Relaxed structures from a DFT study of a Si vacancy near the interface of SiO2 on Si0.75Ge0.25(001) strained to Si

They can include metastable forms and reference structures, such as a clean host or a free molecule. Learned potentials proposed many of the starting structures, and made any amorphous part.

A periodic cell (Ge40H12O138Si225, charge +1, net moment 1 μB), relaxed in HSE06:
415
Lattice="10.8886 10.8886 0 -10.8886 10.8886 0 0.5327 0.1803 30.2467" pbc="T T T"
O -8.064 8.196 0.18
O 2.818 8.196 0.179
O -2.559 2.716 0.278
O -2.559 13.596 0.278
Si 1.662 7.099 0.61
Si -6.945 9.318 0.648
Si 3.94 9.318 0.642
Si -6.476 15.013 0.64
Si 4.417 15.017 0.638
Si 1.667 17.988 0.607
Si -9.603 12.161 0.717
Si 1.285 12.157 0.716
Si -3.427 7.379 0.796
Si -1.736 9.112 0.767
Si -3.636 12.451 0.776
Si 7.253 12.456 0.772
Si -3.427 18.265 0.777
Si -1.735 20 0.752
Si -1.441 3.783 0.854
Si -1.441 14.665 0.85
Si 2.825 5.421 1.86
Si 5.586 8.201 1.949
Si 2.831 16.315 1.86
Si -2.56 5.524 1.997
Si -5.301 8.209 1.967
Si 0.096 8.199 1.984
Si -8.063 10.923 1.985
Si 2.821 10.919 1.984
Si -2.568 16.408 1.98
Si 0.1 19.095 1.97
Si -2.595 10.853 2.116
Si 8.301 10.854 2.1
Si -5.21 13.652 2.059
Si 5.683 13.659 2.057
Si 0.063 2.611 2.184
Si 0.058 13.494 2.183
Si 1.515 4.07 3.326
Si -6.682 6.782 3.275
Si 4.204 6.784 3.263
Si -9.417 9.552 3.347
Si -6.677 12.294 3.333
Si 4.208 12.299 3.317
Si 1.518 14.954 3.309
Si -3.891 4.149 3.404
Si -1.181 6.804 3.399
Si 1.47 9.549 3.352
Si -4.031 9.554 3.429
Si 6.856 9.556 3.399
Si -3.894 15.037 3.398
Si -1.187 17.698 3.367
Si -1.269 12.177 3.528
Si 9.618 12.176 3.518
Si -8.015 8.186 4.667
Si -2.587 8.186 4.726
Si 2.868 8.168 4.663
Si -8.01 13.647 4.726
Si 2.877 13.65 4.718
Ge -5.359 16.335 4.738
Ge 0.146 16.299 4.739
Ge 5.541 16.344 4.749
Si -2.59 19.077 4.697
Si -2.571 2.761 4.783
Ge 0.156 5.403 4.778
Ge 0.123 10.821 4.844
Ge -5.383 10.921 4.803
Ge 5.507 10.919 4.772
Si -2.589 13.649 4.787
Ge 0.13 21.716 4.835
Ge 6.93 6.857 6.125
Si 4.153 9.518 6.119
Ge 1.544 17.695 6.118
Si -1.217 4.048 6.193
Ge -3.941 6.837 6.159
Ge 1.55 6.827 6.151
Si -6.737 9.507 6.157
Si -1.272 9.478 6.198
Ge -9.372 12.281 6.162
Ge -3.959 12.305 6.196
Ge 1.518 12.283 6.151
Ge 6.916 12.305 6.16
Si -1.203 14.95 6.162
Si -6.692 14.973 6.161
Si 4.196 14.971 6.15
Si -1.29 20.377 6.168
Si -2.576 5.422 7.528
Si -5.345 8.198 7.535
Si 0.119 8.153 7.537
Si 5.538 8.211 7.515
Si 2.847 10.87 7.531
Si 8.29 10.891 7.53
Si 5.549 13.653 7.549
Si -2.622 16.311 7.495
Si 2.88 16.338 7.549
Si 0.119 19.075 7.51
Si 0.128 2.708 7.584
Si 2.893 5.442 7.566
Si -8.054 10.874 7.553
Si -2.592 10.883 7.552
Si 0.117 13.615 7.562
Si -5.344 13.662 7.566
Si -1.099 17.538 8.743
Si 6.895 9.567 8.845
Si 1.525 4.062 8.9
Si -1.234 6.79 8.881
Si 4.232 6.856 8.916
Si -3.968 9.532 8.897
Si 1.486 9.51 8.885
Si 9.617 12.232 8.926
Si -6.705 12.274 8.875
Si -1.252 12.259 8.92
Si 4.18 12.277 8.851
Si -3.925 14.981 8.915
Si 1.523 14.952 8.872
Si 6.956 14.964 8.899
Si 4.208 17.722 8.916
Si 1.466 20.387 8.905
Si -2.592 8.156 10.22
Ge 0.124 5.405 10.269
Si 2.857 8.205 10.281
Ge -5.359 10.914 10.269
Ge 0.115 10.86 10.287
Ge 5.53 10.915 10.268
Si -7.999 13.626 10.277
Si -2.586 13.632 10.3
Si 2.881 13.624 10.281
Si 8.291 13.621 10.3
Ge 0.128 16.289 10.323
Ge 5.58 16.324 10.286
Ge -5.144 16.497 10.296
Si 2.846 19.079 10.285
Ge -0.061 21.578 10.304
Si -1.287 9.473 11.631
Ge -9.418 12.186 11.648
Si -1.579 20.047 11.634
Si -1.234 4.059 11.688
Ge -3.912 6.827 11.694
Ge 1.521 6.792 11.675
Si -6.726 9.568 11.673
Si 4.173 9.573 11.677
Ge -3.998 12.306 11.711
Ge 1.536 12.251 11.679
Ge 6.887 12.293 11.717
Si -1.242 14.944 11.719
Si -6.591 15.025 11.661
Si 4.224 14.953 11.686
Ge 1.522 17.689 11.712
Ge -3.583 18.018 11.661
Si 0.141 2.696 13.016
Si 2.94 5.429 13.046
Si 0.05 8.112 13.001
Si -5.341 8.232 12.987
Si 5.612 8.27 12.969
Si -2.655 10.817 12.979
Si 8.192 10.756 12.975
Si 0.157 13.601 13.047
Si -0.004 18.963 13.026
Si -2.553 5.422 13.083
Si -8.047 10.891 13.117
Si 2.867 10.903 13.134
Si 2.922 16.302 13.081
Si -2.52 16.366 13.095
Si -5.351 13.696 13.152
Si 5.525 13.668 13.166
Si 9.615 12.13 14.198
Si -1.272 12.172 14.24
Si 4.313 6.879 14.324
Si 1.431 9.432 14.306
Si 1.403 20.315 14.295
Si 1.568 4.035 14.363
Si -4.011 9.523 14.407
Si 1.555 14.933 14.412
Si 4.269 17.77 14.368
Si -1.249 6.803 14.474
Si 6.852 9.542 14.471
Si -6.722 12.316 14.529
Si 6.978 15.014 14.485
Si -3.91 15.052 14.475
Si 4.173 12.309 14.566
Si -1.225 17.662 14.556
Si 10.891 10.743 15.579
Si 0.019 10.754 15.581
Si 8.373 13.497 15.639
Si 2.838 8.149 15.659
Si -2.509 13.55 15.663
Si 2.793 19.035 15.686
Ge 0.208 5.397 15.756
Ge -5.107 5.741 15.837
Ge 5.779 5.755 15.839
Si -2.63 8.214 15.791
Si 8.252 8.208 15.815
Ge 0.221 16.272 15.843
Si 3.012 2.968 15.926
Ge -5.319 10.918 15.869
Ge 5.554 10.927 15.937
Si 3.015 13.859 15.955
O 1.054 0.883 16.294
O 1.075 11.774 16.304
Si -0.822 3.606 16.909
Si -0.819 14.485 16.979
Si 4.2 4.604 17.059
Si 1.813 6.567 17.069
Si -6.936 9.615 17.067
Si 3.939 9.598 17.101
Si 9.407 9.749 17.084
Si -1.484 9.762 17.066
Si -3.602 12.066 17.109
Si 7.303 12.054 17.139
Si 4.216 15.492 17.081
Si 1.823 17.456 17.128
Si 0.796 2.012 17.428
O 2.303 2.627 17.418
O 2.308 13.516 17.448
Ge -3.95 7.184 17.505
Ge 6.926 7.186 17.521
Si 0.807 12.887 17.452
O 3.015 5.601 17.616
O -2.527 10.924 17.595
O 8.37 10.907 17.63
O 3.046 16.503 17.648
H -7.868 10.545 17.758
H 2.977 10.503 17.782
H -1.307 4.002 18.242
O -5.871 14.879 18.321
H -1.275 14.858 18.329
O 5.036 14.87 18.336
O 1.085 7.24 18.356
O -0.917 8.975 18.385
O -4.088 12.925 18.404
O 6.839 12.933 18.426
O 1.103 18.105 18.431
O -0.89 19.851 18.391
Si -5.562 8.575 18.602
Si 5.321 8.572 18.631
O 0.295 1.254 18.762
O 0.317 12.106 18.776
Si -0.252 7.694 19.132
Si -4.575 14.307 19.087
Si 6.335 14.309 19.105
O -3.348 15.373 19.14
O -3.334 4.494 19.158
O -1.287 6.436 19.183
O -1.3 17.316 19.186
Si -0.257 18.568 19.161
Si -2.863 6.04 19.392
O -4.973 9.872 19.436
Si -2.876 16.918 19.389
O 5.908 9.873 19.458
O -6.145 7.553 19.75
O 4.754 7.546 19.782
Si 0.026 1.269 20.353
Si 0.044 12.149 20.366
O 0.189 8.176 20.607
O -5.055 14.006 20.581
O 5.849 13.999 20.594
O 0.15 19.052 20.645
O -1.542 12.091 20.736
O 9.33 12.104 20.731
O 0.673 2.631 20.893
Si -5.245 10.422 20.941
O -10.196 10.801 20.95
O 0.681 13.525 20.885
O -3.116 6.339 20.978
Si 5.629 10.432 20.959
O 0.719 10.807 20.982
O -6.234 11.69 21.01
O 4.635 11.698 21.019
O -3.133 17.215 20.973
O -7.632 13.869 21.239
O 3.263 13.896 21.23
Si -6.319 7.686 21.361
Si 4.572 7.691 21.391
O -3.835 10.894 21.539
Si -6.174 13.245 21.454
Si 4.712 13.254 21.458
O 1.602 4.984 21.644
Si 0.062 9.455 21.589
O 7.035 10.92 21.555
O 1.591 15.882 21.648
Si 0.036 20.355 21.594
O 3.054 7.28 21.747
O 3.05 18.173 21.723
Si 1.785 3.364 21.795
O -5.945 9.213 21.767
O 4.932 9.223 21.789
O -1.52 9.718 21.827
O 9.345 9.736 21.835
Si -2.284 11.143 21.833
Si 8.588 11.165 21.836
Si 1.788 14.263 21.79
O -5.35 6.693 22.173
O 5.548 6.712 22.214
Si -3.86 6.128 22.409
Si -3.853 17.017 22.418
Si 2.338 6.088 22.569
Si 2.331 16.993 22.56
O -3.905 4.572 22.872
O -3.904 15.462 22.875
O 0.787 9.159 22.989
O -5.668 13.432 22.979
O 5.207 13.44 22.987
O 0.767 20.084 22.996
O 1.521 2.832 23.292
O -2.155 11.823 23.282
O 8.728 11.849 23.282
O 1.532 13.721 23.285
O 3.479 5.263 23.362
O 3.47 16.171 23.361
O -3.178 6.976 23.607
O -3.139 17.861 23.599
O 1.342 6.706 23.671
O 1.339 17.626 23.656
Si -4.682 14.398 23.825
Si 6.2 14.405 23.828
H 1.963 3.24 24.04
H 1.967 14.133 24.035
Si 0.664 8.079 24.177
Si 0.67 18.996 24.18
O -0.869 7.767 24.487
O -0.853 18.678 24.526
Si -2.798 12.099 24.727
Si 8.084 12.108 24.73
O -3.674 13.455 24.657
O 7.2 13.46 24.667
Si 3.925 5.121 24.895
Si -2.302 7.239 24.941
O -5.554 15.237 24.9
O 5.33 15.254 24.896
Si 3.916 16.021 24.893
Si -2.289 18.132 24.948
O -3.708 10.82 25.168
O 7.182 10.819 25.165
O 1.358 8.65 25.498
O 2.739 15.111 25.549
O 1.392 19.569 25.486
O 2.746 4.219 25.555
O 4.064 6.571 25.574
O 4.051 17.466 25.581
O -1.568 12.344 25.745
O 9.314 12.351 25.748
O -2.15 5.842 25.759
O -2.142 16.73 25.762
O -2.932 8.388 25.903
O 7.946 8.383 25.904
O -5.448 8.835 25.966
O 5.434 8.839 25.97
H -8.038 10.643 26.13
H 2.824 10.619 26.108
Si -4.009 9.57 26.162
Si 6.876 9.572 26.161
O 0.758 2.701 26.398
O 0.759 13.585 26.398
Si -6.348 7.673 26.666
Si 4.539 7.668 26.663
Si 2.136 9.45 26.663
Si -8.734 9.47 26.668
Si 2.03 14.47 26.849
Si -0.736 2.251 26.87
Si 2.031 3.581 26.853
Si -0.735 13.134 26.87
O -1.527 3.63 27.22
Si -1.914 5.208 27.228
O -1.527 14.513 27.219
Si -1.914 16.092 27.23
O -7.644 8.418 27.289
O 3.235 8.405 27.28
O -7.773 13.528 27.587
O 3.119 13.534 27.582
O -3.975 10.197 27.663
O 6.912 10.202 27.661
O -5.593 15.052 27.669
O 5.302 15.055 27.668
O 1.618 4.79 27.829
O -5.496 6.848 27.781
O 5.389 6.845 27.782
O 1.078 9.958 27.783
O 1.616 15.678 27.825
O 1.087 20.858 27.781
O -0.706 6.043 27.942
O -5.526 12.352 28.005
O 5.361 12.356 28.003
O -0.71 16.927 27.951
O -3.283 5.386 28.06
O -0.548 12.08 28.095
O 10.343 12.086 28.095
O -3.287 16.268 28.056
Si -6.325 13.729 28.265
Si 4.566 13.735 28.262
Si -4.866 16.349 28.338
Si 6.027 16.353 28.337
Si -4.736 11.136 28.737
Si 6.15 11.139 28.734
Si 0.578 5.544 28.799
Si 0.127 10.777 28.798
Si 11.02 10.783 28.796
Si 0.579 16.429 28.8
O -0.972 9.762 29.438
O 9.92 9.761 29.424
O 1.388 6.737 29.529
O 1.392 17.621 29.528
H -3.177 7.315 29.612
O -5.776 10.211 29.566
O 5.107 10.214 29.561
H -3.173 18.202 29.592
O -3.666 11.834 29.718
O 7.219 11.84 29.716
O -6.486 14.039 29.848
O 4.401 14.046 29.846
O 0.022 4.482 29.873
O 0.029 15.364 29.874
O -5.111 16.263 29.946
O 5.78 16.268 29.945
H 2.376 2.395 29.995
H 2.376 13.287 30.001
O 0.958 11.25 30.097
O -9.935 11.252 30.103

A periodic cell (Ge40H12O138Si225), relaxed in HSE06:
415
Lattice="10.8886 10.8886 0 -10.8886 10.8886 0 0.5327 0.1803 30.2467" pbc="T T T"
O -8.054 8.188 0.175
O 2.812 8.202 0.172
O -2.564 2.724 0.276
O -2.55 13.584 0.271
Si 1.658 7.104 0.607
Si -6.935 9.311 0.645
Si 3.938 9.319 0.641
Si -6.478 15.01 0.642
Si 4.425 15.02 0.644
Si 1.675 17.984 0.609
Si -9.6 12.162 0.712
Si 1.291 12.156 0.726
Si -1.732 19.997 0.747
Si -3.423 7.379 0.816
Si -1.731 9.113 0.787
Si -3.63 12.442 0.774
Si 7.254 12.46 0.774
Si -1.436 14.656 0.847
Si -3.425 18.262 0.771
Si -1.448 3.793 0.855
Si 2.817 5.423 1.85
Si 5.586 8.201 1.939
Si 2.836 16.311 1.866
Si -2.562 5.521 2.019
Si -5.301 8.206 1.982
Si 0.104 8.199 2.001
Si -8.051 10.922 1.97
Si 2.824 10.915 1.993
Si -5.207 13.641 2.048
Si -2.562 16.402 1.969
Si 0.105 19.091 1.963
Si -2.592 10.854 2.131
Si 8.304 10.854 2.091
Si 5.686 13.659 2.065
Si 0.065 2.623 2.169
Si 0.06 13.49 2.189
Si 4.197 6.783 3.248
Si 1.514 4.074 3.324
Si -6.682 6.779 3.29
Si -9.399 9.548 3.329
Si -6.673 12.29 3.33
Si 4.21 12.298 3.324
Si 1.52 14.952 3.315
Si -3.893 4.142 3.426
Si -1.177 6.803 3.414
Si 1.48 9.548 3.373
Si -4.032 9.556 3.442
Si 6.861 9.553 3.387
Si -3.888 15.022 3.381
Si -1.182 17.692 3.358
Si -1.267 12.18 3.544
Si 9.623 12.186 3.5
Si -8.025 8.177 4.677
Si -2.586 8.187 4.74
Si 2.885 8.164 4.677
Si -8.009 13.646 4.721
Si 2.879 13.646 4.725
Ge -5.372 16.315 4.696
Ge 0.15 16.298 4.737
Si -2.587 19.074 4.681
Si -2.567 2.746 4.795
Ge 0.161 5.399 4.79
Ge -5.386 10.923 4.816
Ge 5.516 10.914 4.766
Si -2.582 13.658 4.797
Ge 5.534 16.334 4.77
Ge 0.153 21.733 4.79
Ge 0.133 10.827 4.861
Si 4.183 9.511 6.133
Ge -3.968 17.702 6.07
Ge 1.517 17.71 6.133
Si -1.248 20.392 6.11
Si -1.215 4.04 6.202
Ge -3.944 6.835 6.17
Ge 1.559 6.825 6.161
Si -6.746 9.507 6.163
Si -1.27 9.483 6.209
Ge -9.369 12.279 6.153
Ge -3.96 12.315 6.203
Ge 1.528 12.291 6.176
Ge 6.924 12.279 6.174
Si -6.689 14.971 6.151
Si -1.214 14.975 6.173
Si 4.186 14.962 6.174
Si -2.577 5.416 7.534
Si -5.355 8.197 7.543
Si 0.124 8.153 7.544
Si 5.588 8.181 7.49
Si 8.32 10.848 7.502
Si 2.869 10.863 7.536
Si -2.6 16.361 7.485
Si 0.07 19.06 7.495
Si 0.132 2.695 7.588
Si 2.909 5.44 7.571
Si -8.069 10.872 7.561
Si -2.592 10.891 7.56
Si 0.116 13.637 7.564
Si 5.554 13.63 7.554
Si -5.342 13.678 7.573
Si 2.855 16.338 7.551
Si 7.201 9.261 8.818
Si -1.528 17.969 8.819
Si 1.532 4.056 8.898
Si -1.233 6.787 8.883
Si 4.261 6.855 8.912
Si -3.973 9.536 8.899
Si 1.498 9.51 8.889
Si 4.249 12.208 8.876
Si 9.618 12.205 8.921
Si -6.711 12.281 8.871
Si -1.254 12.277 8.921
Si -3.915 15.021 8.896
Si 1.448 15.023 8.902
Si 6.954 14.953 8.903
Si 4.187 17.723 8.916
Si 1.426 20.378 8.887
Si -2.594 8.157 10.218
Ge 5.692 10.749 10.211
Ge -0.056 16.469 10.216
Ge 0.128 5.399 10.267
Si 2.876 8.199 10.275
Ge -5.367 10.921 10.268
Ge 0.118 10.868 10.28
Si -7.999 13.625 10.287
Si 2.88 13.624 10.252
Si 8.294 13.601 10.294
Si -2.593 13.661 10.294
Ge 5.569 16.321 10.279
Ge -5.113 16.521 10.319
Si 2.815 19.083 10.279
Ge -0.088 21.547 10.325
Si -1.284 9.478 11.624
Ge -9.432 12.174 11.648
Si -1.234 4.049 11.681
Ge -3.919 6.824 11.686
Ge 1.529 6.791 11.668
Si 9.278 9.144 11.717
Si -6.742 9.569 11.661
Si 4.216 9.56 11.66
Ge 6.895 12.25 11.699
Ge -3.999 12.319 11.701
Ge 1.54 12.265 11.668
Si 4.209 14.947 11.675
Si -6.581 15.037 11.663
Si -1.249 15.01 11.684
Ge 1.456 17.687 11.675
Ge -3.573 18.052 11.745
Si 0.138 2.693 13.021
Si 0.054 8.113 12.99
Si -5.351 8.236 12.974
Si 5.595 8.264 13.02
Si -2.656 10.826 12.967
Si 8.194 10.769 13.027
Si 0.147 13.639 13.005
Si 2.888 16.309 13.043
Si -2.554 5.417 13.072
Si 2.942 5.43 13.053
Si -8.052 10.89 13.119
Si 2.887 10.905 13.102
Si 5.524 13.649 13.137
Si -2.53 16.361 13.127
Si 0.002 18.967 13.061
Si -5.353 13.698 13.156
Si 9.616 12.145 14.23
Si -1.269 12.197 14.211
Si 1.442 9.439 14.285
Si 4.245 17.77 14.34
Si 1.404 20.322 14.315
Si 1.567 4.034 14.361
Si 4.295 6.88 14.356
Si -4.015 9.526 14.392
Si 1.543 14.941 14.397
Si -1.248 6.801 14.461
Si 6.836 9.553 14.505
Si -6.726 12.316 14.528
Si -3.916 15.047 14.493
Si 6.974 15.003 14.466
Si 4.174 12.308 14.555
Si -1.226 17.66 14.577
Si 0.018 10.765 15.547
Si 10.895 10.75 15.597
Si 2.822 8.159 15.675
Si -2.507 13.546 15.661
Si 8.364 13.511 15.661
Si 2.793 19.033 15.691
Ge 0.209 5.4 15.752
Ge -5.123 5.737 15.805
Si -2.636 8.21 15.774
Si 8.248 8.211 15.83
Si 3.009 2.97 15.929
Ge 5.774 5.75 15.854
Ge -5.319 10.918 15.863
Si 3.007 13.862 15.932
Ge 0.22 16.268 15.853
Ge 5.54 10.941 15.96
O 1.06 0.884 16.319
O 1.073 11.763 16.304
Si -0.824 3.62 16.92
Si -1.483 9.761 17.038
Si -0.82 14.478 16.982
Si 4.197 4.601 17.068
Si 1.808 6.567 17.074
Si -6.932 9.613 17.065
Si 3.927 9.606 17.118
Si 9.405 9.752 17.094
Si -3.597 12.061 17.101
Si 4.21 15.489 17.061
Si 1.824 17.451 17.132
Si 7.298 12.057 17.156
Si 0.794 2.025 17.437
O 2.3 2.641 17.427
Si 0.809 12.882 17.444
O 2.308 13.514 17.431
Ge -3.963 7.178 17.481
Ge 6.922 7.186 17.529
O 3.012 5.603 17.621
O -2.523 10.917 17.587
O 8.367 10.91 17.642
O 3.05 16.5 17.652
H -7.864 10.543 17.758
H 2.966 10.495 17.825
H -1.284 4.024 18.26
H -1.274 14.842 18.335
O -5.883 14.869 18.337
O 5.039 14.858 18.309
O 1.084 7.223 18.373
O -0.9 8.978 18.356
O -4.085 12.922 18.398
O 1.102 18.101 18.436
O -0.89 19.854 18.405
O 6.843 12.923 18.457
Si -5.56 8.573 18.597
Si 5.318 8.571 18.634
O 0.293 1.271 18.775
O 0.333 12.109 18.78
Si -0.259 7.698 19.121
Si -4.576 14.3 19.086
Si 6.328 14.311 19.101
O -3.354 15.372 19.146
O -3.341 4.495 19.154
O -1.303 6.448 19.175
O -1.303 17.315 19.193
Si -0.258 18.565 19.164
Si -2.877 6.045 19.375
O -4.965 9.864 19.439
Si -2.882 16.918 19.391
O 5.913 9.869 19.466
O -6.14 7.55 19.75
O 4.748 7.549 19.789
Si 0.023 1.27 20.362
Si 0.04 12.15 20.363
O 0.172 8.183 20.6
O -5.047 13.988 20.582
O 5.825 14.027 20.592
O -1.548 12.087 20.725
O 9.327 12.103 20.741
O 0.152 19.045 20.651
O 0.669 2.626 20.919
Si -5.246 10.416 20.94
O 0.664 13.526 20.898
O -3.129 6.342 20.965
Si 5.628 10.434 20.96
O -10.2 10.798 20.952
O 0.712 10.81 20.988
O -6.241 11.681 21.012
O 4.64 11.705 21.013
O -3.137 17.211 20.979
O -7.63 13.866 21.238
O 3.247 13.885 21.245
Si -6.318 7.682 21.358
Si 4.568 7.697 21.395
O -3.841 10.899 21.544
Si -6.173 13.236 21.453
Si 4.705 13.26 21.458
Si 0.053 9.456 21.587
O 7.031 10.918 21.567
O 1.587 15.883 21.649
Si 0.034 20.351 21.594
O 1.603 4.979 21.653
O 3.05 18.171 21.72
Si 1.791 3.36 21.805
O 3.051 7.282 21.754
O -5.943 9.207 21.77
O 4.922 9.231 21.794
O -1.528 9.721 21.833
O 9.341 9.731 21.836
Si -2.289 11.147 21.829
Si 8.586 11.16 21.841
Si 1.774 14.264 21.799
O -5.354 6.688 22.177
O 5.546 6.721 22.221
Si -3.861 6.127 22.4
Si -3.858 17.018 22.421
Si 2.339 6.086 22.573
Si 2.331 16.993 22.559
O -3.9 4.572 22.867
O -3.915 15.462 22.879
O 0.781 9.153 22.984
O -5.671 13.425 22.98
O 5.209 13.441 22.985
O 0.764 20.086 22.999
O 1.543 2.83 23.306
O -2.152 11.836 23.274
O 8.731 11.841 23.289
O 1.511 13.733 23.296
O 3.482 5.262 23.364
O 3.467 16.17 23.361
O -3.171 6.978 23.593
O -3.143 17.857 23.606
O 1.343 6.702 23.676
O 1.341 17.628 23.657
Si -4.688 14.393 23.827
Si 6.203 14.406 23.824
H 1.955 14.142 24.044
H 1.977 3.251 24.052
Si 0.665 8.077 24.177
Si 0.668 18.996 24.181
O -0.866 7.763 24.493
O -0.855 18.674 24.523
Si -2.795 12.101 24.722
Si 8.085 12.107 24.734
O -3.676 13.454 24.658
O 7.203 13.46 24.664
Si 3.924 5.121 24.899
Si -2.303 7.235 24.932
O -5.561 15.226 24.905
O 5.334 15.257 24.891
Si 3.918 16.019 24.892
Si -2.29 18.13 24.952
O -3.702 10.816 25.155
O 7.181 10.821 25.172
O 1.365 8.656 25.492
O 2.745 15.104 25.546
O 1.386 19.566 25.49
O 2.737 4.232 25.562
O 4.073 6.573 25.57
O 4.051 17.465 25.581
O -2.162 5.834 25.746
O -1.565 12.345 25.739
O 9.316 12.352 25.75
O -2.14 16.731 25.767
O -2.935 8.382 25.893
O 7.948 8.385 25.906
O -5.448 8.835 25.96
O 5.436 8.84 25.976
H -8.036 10.638 26.116
H 2.827 10.619 26.124
Si -4.007 9.569 26.153
Si 6.878 9.573 26.168
O 0.757 2.707 26.404
O 0.765 13.578 26.401
Si -6.346 7.673 26.664
Si 4.542 7.666 26.666
Si 2.135 9.446 26.669
Si -8.733 9.471 26.665
Si 2.034 14.468 26.849
Si -0.737 2.253 26.874
Si 2.032 3.583 26.861
Si -0.731 13.129 26.87
O -1.533 3.63 27.216
Si -1.913 5.21 27.219
O -1.522 14.51 27.215
Si -1.91 16.088 27.234
O -7.643 8.419 27.284
O 3.233 8.397 27.28
O -7.765 13.524 27.574
O 3.125 13.538 27.586
O -3.967 10.2 27.65
O 6.914 10.202 27.667
O -5.587 15.047 27.667
O 5.31 15.059 27.665
O 1.627 4.785 27.849
O 5.393 6.84 27.78
O -5.492 6.85 27.778
O 1.07 9.945 27.783
O 1.617 15.683 27.813
O 1.093 20.869 27.777
O -0.694 6.048 27.908
O -5.522 12.346 28.012
O 5.365 12.358 27.994
O -0.708 16.923 27.957
O -3.276 5.397 28.058
O -0.549 12.07 28.09
O 10.342 12.088 28.097
O -3.285 16.261 28.057
Si -6.321 13.724 28.265
Si 4.574 13.738 28.263
Si -4.864 16.343 28.34
Si 6.032 16.356 28.339
Si -4.726 11.128 28.736
Si 6.148 11.144 28.737
Si 0.574 5.556 28.795
Si 0.129 10.772 28.804
Si 11.02 10.783 28.797
Si 0.584 16.423 28.803
O 9.922 9.755 29.415
O 1.376 6.755 29.522
O -0.966 9.762 29.455
O 1.401 17.612 29.528
H -3.166 7.314 29.63
O -5.759 10.19 29.557
O 5.099 10.223 29.558
H -3.17 18.206 29.584
O -3.651 11.82 29.712
O 7.215 11.849 29.714
O -6.493 14.041 29.844
O 4.416 14.047 29.845
O -0.006 4.508 29.864
O 0.038 15.346 29.866
O -5.111 16.258 29.946
O 5.786 16.27 29.945
H 2.369 2.386 29.975
H 2.393 13.29 30.021
O -9.939 11.25 30.105
O 0.974 11.256 30.087
